With rVV10, we obtain for HfTiS2Se2 in C2/m (remark: without LO-TO splitting) a highest phonon wavenumber at q = 0 (without LO–TO splitting) of 310 cm^-1.

Calculations on VMoC in P3m1 with r²SCAN+SOC yield a mean density of states in a window of roughly ±0.4 eV centred on E_F of 0.488 states/eV per atom.

With HSE, we obtain for ordered CsMg0.5Cd0.5P in P-4m2 a theoretical max. energy gap near E_F of 1.553 eV and a theoretical E_gap (HOMO-LUMO) of 1.553 eV.

Calculations on Sc2IrRu3As4 in C222 with GGA-PBEsol yield a formation energy from the elements of -0.5 eV per atom.

Calculations on the (010) surface of MoCr in Cmmm (6.4 Å film) with GGA-PBEsol (remark: doubtful) yield a surface formation energy of 3.1 J/m2.

Calculations on the (001) facet of Ti4NiAl7 in Immm (6.0 Å thick film) with HSE yield a vacuum work function of 4.4 eV.

With HSE, we obtain for the (110) surface of CdSiN2 in I-42d (6.7 Å film) a theoretical smallest direct gap of 2.789 eV.

Calculations on the (001) facet of dizirconium silicide in I4/mmm (7.6 Å thick film) with PET-MAD-S 1.6 (machine-learned potential) yield a surface formation energy of 1.8 J/m2.

With sX-LDA, we obtain for MgPbSe2 in R3m a theoretical energy gap of 0.8 eV.

Calculations on Pd5AuCu8 in Amm2 with r²SCAN yield an average distance from Pd to its 13 nearest neighbors of 2.751 angstrom.

Calculations on TlHfS2F in P21/m with HSE yield a formation energy from the elements of -1.9 eV per atom.

Calculations on a Br-for-S substitution (site 2 of 3) in Ta2PdS6 in C2/m (substitution level 1/18) with LDA (remark: doubtful: it includes the strain energy of another functional's geometry) yield a substitution energy of 0.1 eV.

Calculations on the (100) facet of ordered In0.6Ga0.4As in C2 (9.4 Å thick film) with r²SCAN (remark: doubtful: the cells may differ in a second way, such as a distortion that only some of them made, so their differences needn't come from the stated change) yield an EA of 4.1 eV.

Calculations on the (11-20) surface of RbPbTlBr6 in P312 (7.5 Å film) with r²SCAN yield a ⟨d_NN⟩ of 2.767 angstrom, a geometric slab thickness excluding atomic radii of 6.820 angstrom and a shortest nearest-neighbor distance of 2.566 angstrom.

Calculations on a Mn-for-Mg substitution in MgGd3O in R-3m (substitution level 1/6) with HSE yield a net spin magnetisation per cell of 4.559 μB and a largest on-site spin moment of 7.115 μB.

Calculations on a Pt-for-Nb substitution in pyrochlore calcium pyroniobate (substitution level 1/8) with HSE yield a theoretical max. energy gap near E_F of 2.548 eV, a theoretical E_gap (HOMO-LUMO) of 0.000 eV, a net spin magnetisation per cell of 1 μB and a largest on-site spin moment of 0.246 μB. When undoped Ca2Nb2O7 (phase not stated) is measured, the band gap is 4.3 eV (powder).

Calculations on the (11-20) facet of calcium metagermanate in R-3 (5.2 Å thick film) with vdW-DF3-opt2 yield an ionization potential (IP) of 6.3 eV.

Calculations on a neutral O vacancy (4-fold site) in BaTi4O6 in P4/mmm (33-atom cell, from the pure elements) with SOGGA11 (remark: doubtful: it includes the strain energy of another functional's geometry) yield a formation energy E_f of 5.8 eV.

Calculations on RuAgO4 in C2/c with r²SCAN yield a mean density of states in a window of roughly ±0.4 eV centred on E_F of 0.493 states/eV per atom.

Calculations on the (11-20) facet of ordered Cd0.75Zn0.25S0.5Te0.5 in P3m1 (8.5 Å thick film) with PBEsol+D3(BJ) (remark: doubtful: it includes the strain energy of another functional's geometry) yield a surface formation energy of 0.5 J/m2.

Calculations on the (10-11) facet of OsTlO3 in R-3 (9.0 Å thick film) with HSE12s+SOC yield a theoretical smallest direct gap of 0.887 eV.

With PET-OMat-S (machine-learned potential), we obtain for a neutral vacancy on the Ti sublattice in Ti2WIn in P4/mmm (vs. pure elements, 32 atoms/cell) a formation energy E_f of 3.1 eV.

With HSE, we obtain for Cs3Rb2AuBi2 in R-3m a theoretical energy gap of 1.0 eV.

Calculations on Sn substituting for V (site 2 of 2) in YInV2O8 in I-4m2 (1 in 6) with r²SCAN yield a substitution energy of 7.0 eV.